[SevenNet-0+D3(BJ) (machine-learned potential)] cadmium titanate [R3c], on the lattice of CdZrO3: elastic constant C11 = 126.8 GPa, elastic constant C12 = 56.70 GPa, elastic constant C13 = -3.54 GPa, elastic constant C33 = 65.77 GPa, elastic constant C44 = -1.58 GPa
[DFT (r2SCAN)] TaWMo2P4 [Pmm2]: lattice constant a = 3.250 Å, lattice constant b = 6.443 Å, lattice constant c = 5.645 Å, density = 9.559 g/cm³, mean distance to the nearest neighbour = 2.464 Å
[PET-OMat-S (machine-learned potential)] Cd4MnS5 [R3m]: volume = 25.3 Å³/atom
[DFT (PBEsol)] In3AlGa2P6 [P31m], -1% biaxial strain in the (0001) plane: hole mass (harmonic mean over directions) = 0.246 m_e, energy relative to the unstrained cell = 2.255 meV/atom, mean in-plane stress, positive in tension = -1.627 GPa